According to r²SCAN, CsSnAs in #186 has a magnetization M of 0.0 μB/atom.
According to r²SCAN, HgZrTe2 in #194 has a calculated density of 6.92 g/cm3, an E_hull (compound itself excluded from the hull) of 31 meV/atom, a cohesive energy E_c of 3.44 eV atom⁻¹ and a DOS at E_F of 0.14 per eV per atom.
According to PBE+U, Rb2NaMnCl6 in P21/c has a volume of 28 Å³/atom.
According to r2SCAN+rVV10, NiFeO3(OH) in #7 has a magnetization M of 0.0 μB/atom.
At the PBE level, AgFe2AsO6 in #5 shows a formation enthalpy of -1.0 eV atom⁻¹.
According to r²SCAN, Ti3Fe13Co4 in #140 has a theoretical energy gap of 0.0 eV.
At the HSE06 level, La2O(CN2)2 in C2/c shows a theoretical lowest direct bandgap of 4.12 eV.
At the r²SCAN level, Nb2AlN in #164 shows a volume of 14 Å³/atom.